First-principles data

Compound, Space group, Case, Method, Remark, Result
Ru11Pt, Pmm2, +1.5% uniaxial strain along [100], PET-OMat-S (machine-learned potential), -, elastic strain energy 4.047 meV per atom; tension-positive uniaxial stress 6.072 GPa
In2CaSi2, #99, +2% biaxial strain in the (001) plane, PET-MAD-S 1.6 (machine-learned potential), -, elastic strain energy 5.671 meV per atom; average in-plane stress (tensile positive) 1.555 GPa
Li6PBi, #187, -0.75% biaxial strain in the (0001) plane, PET-OMAD-S (machine-learned potential), -, elastic strain energy 0.588 meV per atom; average in-plane stress (tensile positive) -0.728 GPa
PdNi3GeSi3, Pm, -2.25% biaxial strain in the (100) plane, PET-OMat-S (machine-learned potential), -, elastic strain energy 7.287 meV per atom; average in-plane stress (tensile positive) -4.081 GPa
Ag2Cu2Al, R3m, +1.2% uniaxial strain along [0001], DFT (PBE), -, elastic strain energy 0.790 meV per atom; tension-positive uniaxial stress 1.391 GPa
t-ZrO2, -, +2% uniaxial strain along [100], rigid-ion Morse (force field), doubtful: this method may have relaxed the cell to another structure than the given one, elastic strain energy 4.521 meV per atom; tension-positive uniaxial stress 6.472 GPa
orthorhombic SnAg3, -, +4.5% biaxial strain in the (010) plane, DFT (PBEsol), doubtful, elastic strain energy 31.38 meV per atom
zinc-blende CuCl, F-43m, -1.5% biaxial strain in the (110) plane, PBE+D3(BJ), -, elastic strain energy 1.500 meV per atom; average in-plane stress (tensile positive) -0.726 GPa
HInO2, #31, -3% uniaxial strain along [001], PET-OMat-S (machine-learned potential), -, elastic strain energy 4.602 meV per atom; tension-positive uniaxial stress -4.590 GPa
RhHf2, #140, -1% biaxial strain in the (100) plane, PET-OMAD-S (machine-learned potential), -, elastic strain energy 1.088 meV per atom; average in-plane stress (tensile positive) -0.930 GPa
zincite (ZnO), -, -2% uniaxial strain along [11-20], Tersoff (force field), -, elastic strain energy 2.712 meV per atom; tension-positive uniaxial stress -3.914 GPa
Co, #225, -0.5% uniaxial strain along [110], EAM (force field), -, elastic strain energy 0.212 meV per atom; tension-positive uniaxial stress -1.214 GPa
TiWC, #33, +0.75% biaxial strain in the (001) plane, MACE-MPA-0 (machine-learned potential), -, elastic strain energy 2.001 meV per atom; average in-plane stress (tensile positive) 3.332 GPa
α-LiH2N, #82, -1.5% biaxial strain in the (110) plane, DFT (PBEsol), -, elastic strain energy 0.689 meV per atom; average in-plane stress (tensile positive) -0.956 GPa
Hg2GeSe4, I-4, +1.5% biaxial strain in the (100) plane, r2SCAN meta-GGA, -, elastic strain energy 1.326 meV per atom; average in-plane stress (tensile positive) 0.555 GPa
B5P3As2, #160, -1.5% uniaxial strain along [0001], GFN1-xTB (tight binding), -, elastic strain energy 3.147 meV per atom; tension-positive uniaxial stress -5.460 GPa
Zn3MgO4, #6, +1.5% shear strain between [001] and [100], DFT (PBEsol), -, elastic strain energy 0.322 meV per atom; shear stress 0.573 GPa
AlN, F-43m, "+1.6% biaxial strain in the (110) plane, other dimensions held", DFT (PBE), -, elastic strain energy 7.885 meV per atom; average in-plane stress (tensile positive) 7.340 GPa
Al2AsSb, #160, -4.5% uniaxial strain along [0001], DFT (PBEsol), -, elastic strain energy 17.61 meV per atom; tension-positive uniaxial stress -4.685 GPa
WBa3O6, #148, +1.6% biaxial strain in the (0001) plane, DFT (PBEsol), -, elastic strain energy 2.923 meV per atom; average in-plane stress (tensile positive) 1.767 GPa
Si2GeO6, #21, -1.5% biaxial strain in the (100) plane, CHGNet 0.3.0 (machine-learned potential), -, elastic strain energy 3.204 meV per atom; average in-plane stress (tensile positive) -2.210 GPa
SnMgS2, -, "2D sheet, +1% uniaxial strain along a shortest lattice vector", DFT (PBE), -, elastic strain energy 0.307 meV per atom; uniaxial stress (tension positive) 0.336 N/m
Pb4TeSe3, Pm-3m, -3.6% uniaxial strain along [111], GFN1-xTB (tight binding), -, elastic strain energy 5.136 meV per atom; tension-positive uniaxial stress -1.606 GPa
LaB2, #191, "+3% biaxial strain in the (11-20) plane, other dimensions held", PET-MAD-S 1.6 (machine-learned potential), -, elastic strain energy 21.90 meV per atom; average in-plane stress (tensile positive) 7.451 GPa
CuNiCo, #107, -2% biaxial strain in the (100) plane, PET-OMat-S (machine-learned potential), -, elastic strain energy 9.352 meV per atom; average in-plane stress (tensile positive) -6.887 GPa
SiSn, #166, +1% biaxial strain in the (11-20) plane, PET-OMat-S (machine-learned potential), -, elastic strain energy 2.100 meV per atom; average in-plane stress (tensile positive) 1.155 GPa
SnSi2Ge3, I-4m2, "+3% biaxial strain in the (001) plane, other dimensions held", DFT (PBE), -, elastic strain energy 18.18 meV per atom; average in-plane stress (tensile positive) 3.714 GPa
Cd5SeTe4, R3m, +0.8% biaxial strain in the (0001) plane, DFT (PBEsol), -, elastic strain energy 0.763 meV per atom; average in-plane stress (tensile positive) 0.582 GPa
TiZr2Hf2N5, #166, "+1% biaxial strain in the (0001) plane, other dimensions held", SevenNet-l3i5 (machine-learned potential), -, elastic strain energy 4.110 meV per atom; average in-plane stress (tensile positive) 5.594 GPa
GeSi5N8, #82, -0.8% biaxial strain in the (001) plane, GFN1-xTB (tight binding), -, elastic strain energy 1.291 meV per atom; average in-plane stress (tensile positive) -2.416 GPa
ReV2NbZr2, #12, +1.5% biaxial strain in the (010) plane, PET-MAD-S 1.6 (machine-learned potential), -, elastic strain energy 5.378 meV per atom; average in-plane stress (tensile positive) 3.175 GPa
Se, #152, +2% biaxial strain in the (0001) plane, DFT-LDA, -, elastic strain energy 1.939 meV per atom; average in-plane stress (tensile positive) 0.794 GPa